Computed values

wurtzite Al0.75Sc0.25N with Ga on 16.7% of the cation sites, (0001) film at +2% biaxial strain, one quasi-random Al28Sc12Ga8N48 cell
functional: DFT (r2SCAN)
remark: not checked against measurements
cell length a: 3.296 angstrom
c lattice parameter: 4.964 angstrom